Simulation summary

Q: What does r2SCAN give for the F–Sc complex (F(i)–Sc(Si)) in 4H-carborundum (4H polytype, charge -2, Cs symmetry, local vibrational mode: the 3rd highest of 4, mostly of atoms other than the defect's F, in a phonon gap)?
A: The mode KE fraction on one C (2.28 Å from defect F) is 0.02.

Q: What does r2SCAN+rVV10 give for the reaction Si-H* + Ta(OEt)5 → Si-Ta(OEt)4* + EtOH (ligand exchange on a hydrogen-ended surface) on Si(100)-2×1 slab with the dangling bond of every dimer atom saturated by one H (1.18 nm² supercell) (remark: not checked against measurements)?
A: The reactant adsorption energy (negative if bound) is -0.81 eV, the reaction energy with reactants and products at infinite separation is 0.46 eV, the relative energy of the adsorbed product state before desorption (separated reactants = 0) is -0.20 eV and the desorption energy of the gaseous byproduct is 0.66 eV.

Q: What does PBEsol give for the layered Ruddlesden-Popper perovskite Ba5Ti4O13 (stress-free, space group Fmm2, the ideal Ruddlesden-Popper cell's axes a ≤ b)?
A: The unit cell parameter a is 4.001 angstrom, the lattice parameter b is 4.001 angstrom, the c is 36.901 angstrom and the volume per f.u. is 295.33 Å3.

Task: estimate the DD-r2SCAN result for the N–N complex (N(O)–N(O)) in monoclinic hafnium(IV) oxide (O sites with 3 Hf ligands, mean bond length 2.08 Å, and 3 Hf ligands, mean bond length 2.08 Å, net spin moment 1 μB when the charge is +3 and 2 μB when it is +2, metastable geometry at charge +2) (remark: it has rearranged away from the named sites; the host also self-traps holes; such values missed their lab check).
Answer: FWHM at 0 K of the luminescence from hole capture by a centre of charge +2 0.61 eV

Q: What does r2SCAN ΔSCF give for a Ga atom (neighbours O at 1.82, 1.86 and 1.90 Å; H at 1.53 Å; nearest metal In at 3.00 Å; 1.53 Å from the defect) at an O vacancy holding one H (charge -1; as H on metal; the missing O was bonded to 2 In and 2 Ga; nearest metals In at 1.6 Å, In at 2.0 Å, Ga at 2.2 Å, Ga at 3.0 Å and Ga at 3.3 Å) in amorphous In-Ga oxide (In:Ga = 2:1) (remark: not checked against measurements; a learned potential made the glass; it may ionize in a larger cell; metals trap two of the electrons, and in HSE06 such forms are almost never as stable as charge +1; includes a lasting rearrangement of the glass; without the cell's charged background, about 0.2 eV higher per unit of positive charge)?
A: The ΔE_B(Ga 2p) with respect to the pristine-film Ga average is -0.56 eV.

Q: What does PBEsol give for Nb4/Mo(110) (lowest-energy structure found, unreacted with the surface) (remark: the same calculation in r2SCAN+rVV10 missed its lab check; the program warned about an electronic state)?
A: The average binding energy per atom of the supported cluster, free-atom reference (positive = bound) is 7.45 eV.

Task: estimate the RPBE//rev-vdW-DF2 result for the reaction COH* → OH* + C* on Al-terminated D023-ZrAl3(110) (remark: not checked against measurements).
Answer: reaction energy for separately adsorbed reactants and products -1.98 eV

Task: estimate the r2SCAN+rVV10//rev-vdW-DF2 result for Si3H8(ads) → SiH3SiH2SiH2(ads) + H(ads) on MoSi2(112) (tetragonal, Si termination, I precoverage 5.6 nm⁻²) (surface cell area 1.24 nm²) (remark: the same calculation in rev-vdW-DF2 missed its lab check on clean surfaces' barriers; the barrier may be far too high, as the path may not begin at the reactant's lowest pose; the surface itself rearranges; the layer rearranges into a higher form than its reference, and a lower one may exist; the search may have missed a lower arrangement of the layer; it binds differently on the clean surface).
Answer: transition-state energy relative to that on the clean surface, both referenced to the gas phase 0.87 eV

Q: What does r2SCAN+rVV10 give for the reaction 1/2 F2(g) → F(surface) on F adsorbed on clean HfN(100), coverage 19.6 nm⁻² (0.81 nm² surface cell) (remark: not checked against measurements; a rebuilt layer, which a real surface needn't reach; the slab may be too thin)?
A: The mean differential reaction energy over the range from zero to this coverage is -4.85 eV and the average ΔE of reaction over the coverage range from 14.7 per nm² to the present coverage is -4.26 eV.

Task: estimate the r2SCAN+rVV10 on rev-vdW-DF2 geometries result for an ordered monolayer of the carboxylic acid C8H8O2 (R-COOH → RCOO* + ½ H2, R = benzyl) on bare Ag(111) surface (2-molecule cell, 4.63 molecules/nm²) (remark: not checked against measurements).
Answer: monolayer formation energy per molecule from the uncoated substrate and the vapor (negative values favorable) -0.89 eV and work function of the surface without the monolayer 4.53 eV

Task: estimate the G0W0@ωB97X-D3(BJ)//ωB97X-D3(BJ) result for gaseous NiPr (name: isopropylnitrene) (remark: not checked against measurements).
Answer: binding energy of the occupied level numbered 7 from the HOMO, degenerate sets counted once 14.3 eV, binding energy of the occupied level numbered 8 from the HOMO, degenerate sets counted once 14.9 eV, binding energy of the occupied level numbered 9 from the HOMO, degenerate sets counted once 15.4 eV, binding energy of the occupied level numbered 10 from the HOMO, degenerate sets counted once 16.1 eV, binding energy of the occupied level numbered 11 from the HOMO, degenerate sets counted once 16.5 eV and binding energy of the occupied level numbered 12 from the HOMO, degenerate sets counted once 18.4 eV

Q: What does r2SCAN molecular dynamics give for the recoil ejection of NH2 from the surface of GaN(10-10) fully terminated with NH2 on the top Ga atoms and H on the top N atoms, one per atom (recoil: 4.192 eV to whole NH2, direction: outward normal, surface attachment: 1 N-Ga bond, depth of group's N below highest atom: 0.73 Å, cell: 0.99 nm², temperature: 0 K, one trajectory)?
A: The Δz(NH2, t = 7.94 fs) is 0.53 angstrom, the Δz(NH2, t = 16.9 fs) is 1.01 angstrom, the Δz(NH2, t = 30.4 fs) is 1.53 angstrom, the Δz(NH2, t = 48.4 fs) is 2.03 angstrom, the Δz(NH2, t = 70.9 fs) is 2.53 angstrom and the Δz(NH2, t = 97.9 fs) is 3.02 angstrom.

Task: estimate the rev-vdW-DF2 result for the band of the bend of OH bonded to Hf and Si (one mode per cell) at the reacting site before the step O-HfCl3* + Me2NNH2 → O-HfCl2(NHNMe2)* + HCl (earlier: HfCl4 binds at O-H and loses Cl as HCl) on low-cristobalite SiO2(101) (single-silanol coverage: 4.9 nm⁻²) (cell area 1.6 nm²) (remark: not checked against measurements).
Answer: IR intensity per cell with the field normal to the surface 120 km/mol

Q: What does r2SCAN give for the Ta–Sc complex (Ta(Hf)–Sc(Hf)) in ordered Hf0.5Zr0.5O2 (space group Pc, no. 7) (chemically ordered alloy, most stable configuration at every charge state) (remark: the supercell may bias an open shell's anisotropy; not checked against measurements)?
A: The lowest eigenvalue of the elastic dipole tensor in charge state -1, with the Fermi level at the VBM (positive for lattice expansion) is -3.6 eV, the middle principal elastic dipole moment at charge -1, Fermi level at VBM (sign convention: positive expands the crystal) is 0.5 eV and the largest eigenvalue of the defect force-dipole tensor at charge -1, with the Fermi level at the valence band edge (positive when the defect expands the lattice) is 1.1 eV.

Q: What does PBEsol on r2SCAN geometries give for Na diffusion by exchange with a vacancy in Al3Ni2 (space group P-3m1, no. 164) (Al-site substitutional–vacancy pair, vacancy also on the Al site) (remark: not checked against measurements; the host rearranges differently round the pair and the lone vacancy)?
A: The solute–vacancy binding energy (positive = attractive) is 1.42 eV.

Q: What does PBEsol give for Ta-site Ag impurity at the screw dislocation (b = 1/2⟨111⟩) in elemental tantalum (space group Im-3m, no. 229) (b = 1/2⟨111⟩, line direction ⟨111⟩, defect spacing of 8.5 Å along the line)?
A: The nearest-neighbor distance of Ag at the dislocation core is 2.77 angstrom, the Loewdin partial charge of the silver atom at the dislocation core is 0.65 e, the separation between the most favourable binding site and the centre of the dislocation core is 3.0 angstrom and the Voronoi excess volume of its most favourable core site before segregation is 0.6 %.

Task: estimate the LAK on r2SCAN geometries result for a Zn atom (bonded to 4 O; to 5 O without the defect; 3.19 Å from the defect) at interstitial H (charge -1; as a hydroxyl; nearest metals Zn at 2.4 Å, Zn at 2.4 Å, Zn at 2.5 Å, Zn at 2.6 Å and Zn at 2.6 Å) in amorphous In-Zn oxide (In:Zn = 1:5) (remark: such values missed their lab check; a learned potential made the glass; it may ionize in a larger cell; metals trap two of the electrons, and in HSE06 such forms are almost never as stable as charge +1; includes a lasting rearrangement of the glass).
Answer: ⁶⁷Zn quadrupolar coupling constant C_Q -18.0 MHz

Q: What does r2SCAN give for one bromine atom introduced into the amorphous Ti42Si8N50 structure (one model cell, minimum-energy site, neighbouring Ti atoms at 2.50, 2.60, 2.71, 2.84 and 3.12 Å) (remark: a most stable site has a host atom moved to another place, and a lower one may have been missed; a learned potential made the glass)?
A: The ω_min of the three Br vibrational modes in the frozen-host approximation is 103 cm⁻¹, the intermediate of the three vibrational eigenfrequencies of the Br atom in a static host is 163 cm⁻¹ and the Br vib. freq. (highest of 3, fixed host) is 228 cm⁻¹.

Q: What does r2SCAN give for the H–C complex (H(i)–C(O)) in beta-gallium sesquioxide (3-fold Ga-coordinated O site, mean distance 1.91 Å, total magnetic moment 0 μB for q = +3 and 1 μB for q = +2, metastable configuration for q = +3) (remark: it has rearranged away from the named sites; one charge is never the lowest (negative U); one vibration describes it poorly; from an extrapolated curve; such values missed their lab check)?
A: The electron–phonon coupling strength (Huang–Rhys factor) in charge state +2, from the geometry of charge state +3 is 65.

Q: What does transition-state theory on RPBE give for an isolated Cr adatom at the A step of stepped Co(0001) (square microfacet) (remark: the same calculation in r2SCAN+rVV10 missed its lab check on barriers; functionals disagree on its spin; only a scale, as the barrier is under 3 kT)?
A: The on-terrace surface-diffusion hopping rate per path at 100 °C is 1.1e+11 s⁻¹, the on-terrace surface-diffusion hopping rate per path at 250 °C is 2.5e+11 s⁻¹ and the on-terrace surface-diffusion hopping rate per path at 400 °C is 4e+11 s⁻¹.

Task: estimate the LAK on r2SCAN geometries result for a Zn atom (bonded to 4 O; 3.86 Å from the defect) at interstitial H (charge +1; as a hydroxyl; nearest metals Zn at 2.4 Å, Ga at 2.4 Å, Zn at 2.5 Å, Zn at 2.7 Å and Ga at 2.9 Å) in amorphous Ga-Zn oxide (Ga:Zn = 1:2) (remark: such values missed their lab check; a learned potential made the glass; the sign means little, as η is near 1).
Answer: ⁶⁷Zn quadrupolar coupling constant C_Q 18.2 MHz

Task: estimate the r2SCAN result for an O atom (bonded to 1 In, 1 Ga and 1 Zn at 1.86 to 2.04 Å) in non-crystalline In–Ga–Zn oxide with [In]:[Ga]:[Zn] = 3:2:1 (sample 5, generated by quenching, no defect introduced) (remark: such values missed their lab check; a learned potential made the glass).
Answer: ¹⁷O quadrupole coupling constant (C_Q) 3.91 MHz and asymmetry η_Q of the quadrupole coupling tensor 0.84

Q: What does ωB97X-D3(BJ) give for the gas-phase abstraction Ru(chd)(CO)3 + F → Ru(cyclo[CH2CHCHCHCHCH])(CO)3 + HF (chd: 1,3-cyclohexadiene)?
A: The Hirshfeld charge of Ru in the first product is 0.27 e, the newly formed F–H bond distance in product 2 is 0.93 angstrom, the F–H Mayer bond order in the second product (new bond) is 0.97 and the Hirshfeld atomic charge of F in the second reaction product is -0.22 e.

Task: estimate the r2SCAN+rVV10 result for the band of the symmetric Si-C stretch of CH3 bonded to Si (mixed with the Al-O stretch of O bonded to three Al and Si; one mode per cell) at the reacting site after the step SiMe3Cl → SiMe3* + Cl* on bare α-Al2O3(0001) slab (cell area 1.4 nm²) (remark: not checked against measurements; other bonds also changed, which the equation doesn't show; the product may have lower forms; less sure, as it couples to atoms that were held).
Answer: IR intensity per cell with the field normal to the surface 4.0 km/mol

Task: estimate the r2SCAN+rVV10 on rescaled rev-vdW-DF2 geometries result for Ge substituting for one Ti atom 0.6 Å beneath the Si/Ti-terminated (131) surface of C54 TiSi2 (shortest axis a, longest axis c, germanium relaxes out of the lattice site) (remark: the same calculation in rev-vdW-DF2 missed its lab check on pure metals).
Answer: reaction energy ΔE for host + Ge(s) → Ge-substituted host + Ti(s) 2.98 eV and impurity segregation energy, E(this site) − E(same site type 4.6 Å deep) -1.38 eV

Task: estimate the LDA result for a bilayer of GaSe-type GaInS2 (S-In-Ga-S from the bottom) on GaSe sliding from AbbA BccB to AbbA CaaC stacking (sites lettered from the bottom, anions in capitals, strained to a common lattice) (remark: not checked against measurements; the LDA lacks long-range dispersion).
Answer: interlayer binding energy (in AbbA CaaC stacking) 9.19 meV/Å²

Q: What does G0W0@ωB97X-D3(BJ)//ωB97X-D3(BJ) give for gaseous ScCl3(NHMe2) (name: trichloro(dimethylamine)scandium) (remark: not checked against measurements)?
A: The binding energy of the occupied level numbered 7 from the HOMO, degenerate sets counted once is 14.8 eV, the binding energy of the occupied level numbered 8 from the HOMO, degenerate sets counted once is 15.4 eV, the binding energy of the occupied level numbered 9 from the HOMO, degenerate sets counted once is 16.8 eV, the binding energy of the occupied level numbered 10 from the HOMO, degenerate sets counted once is 17.3 eV, the binding energy of the occupied level numbered 11 from the HOMO, degenerate sets counted once is 18.6 eV and the binding energy of the occupied level numbered 12 from the HOMO, degenerate sets counted once is 22.7 eV.

Q: What does harmonic transition-state theory on RPBE//rev-vdW-DF2 give for the reaction Ir(Me-amd)(CO)2* → Ir(CO)2* + Me-amd* on Ir(111) precovered with 15.5 Zn per nm² (1.61 nm² cell, Me-amd: N,N'-dimethylacetamidinate) (remark: DFT didn't follow the whole path; may be too fast, as any rise to the separated fragments isn't counted)?
A: The log10 γ at 300 °C, γ = reaction probability per gas-surface collision is -16.0.

Q: What does ωB97M-V/SMD//B3LYP-D4 give for the Ge(GeH3)3-GeH3 germanium cluster model with its Ge-Ge bond oxidized by H2O2 and HF in aqueous solution (3 extra explicit H2O, preassociated etchant at 1 mol/L, concerted oxidation) (remark: this method missed its lab check; B3LYP-D4 and ωB97M-V disagree, so the saddle may be misplaced; probably too high, as this functional overestimates saddles with a long O-O bond; ωB97M-V's barriers for Ge and SiGe are far above those from measured etch rates)?
A: The Gibbs energy of activation at 25 °C taken as the largest increase from the reactants or any preceding minimum is 165.2 kJ/mol and the lg(k/s⁻¹) per bond from Eyring theory at 25 °C and c(preassociated etchant) = 1 mol/L is -16.2.

Q: What does LAK on r2SCAN geometries give for an In atom (bonded to 5 O; to 6 O without the defect; 2.41 Å from the defect) at an O vacancy (charge 0; the missing O was bonded to 1 In and 3 Zn; nearest metals Zn at 1.5 Å, Zn at 1.6 Å, Zn at 1.6 Å, In at 2.4 Å and Zn at 3.6 Å) in amorphous In-Ga-Zn oxide (In:Ga:Zn = 1:1:4) (remark: such values missed their lab check, which had only other elements; a learned potential made the glass)?
A: The ¹¹⁵In C_Q is -217 MHz.

Q: What does LDA give for Zn/W co-substituted ZrO2 (monoclinic, P21/c) with cation fractions of 3.12% and 3.12%, respectively (cell and ions relaxed to zero stress, single Zr30ZnWO64 SQS cell) (remark: not checked against measurements)?
A: The energy relative to the polar orthorhombic Pca2_1 phase is -36.5 meV per formula unit.

Task: estimate the rev-vdW-DF2//r2SCAN+rVV10 result for the etch step (*N)3SiF + HF(g) + HF(g) → (*N)2SiF2 + *NH + HF(g) (HF breaking the Si-N back bond, with a second HF as the proton's relay) on a-Si3N4 with 4.3 NH2/nm² and 4.3 NH/nm² (fourfold-coordinated Si, initially 1.61 Å from F and 1.74/1.74/1.75 Å from its N neighbors, 1.74 Å bond dissociates, 1.16 nm² simulation cell) (remark: not checked against measurements; a proton is already shared or passed in the adsorbed state; one patch of a glass that a learned potential made; one site of one small amorphous model; the surface is metastable, as it has a lower form).
Answer: combined adsorption energy E_ads of both molecules in the pre-reaction complex (negative if favourable) -1.75 eV